DFT results

Experiment gives ZnTe (F-43m) a hole mass of 0.6 m_e (300 K). With PBE+U, we obtain for zinc-blende ZnTe a hole eff. mass (directional harmonic avg.) of 0.205 m0.
With mBJ, we obtain for ordered Ga0.25Al0.75Sb (P3m1) a hole eff. mass (directional harmonic avg.) of 0.215 m0.